| Compound | Case | Functional | Remark | Stable charge state at the VBM of amorphous La2O3 [e] | Stable charge state at the CBM of amorphous La2O3 [e] |
|---|---|---|---|---|---|
| an O vacancy with added H near the interface of amorphous La2O3 on amorphous SiO2 | 0.3 Å into the amorphous SiO2 from interface 1 | r²SCAN | one site in one model; shallow levels aren't counted; the passivant doesn't stay bonded at the defect; includes a wider rearrangement of the stack; its depth differs with its charge | 3 | -1 |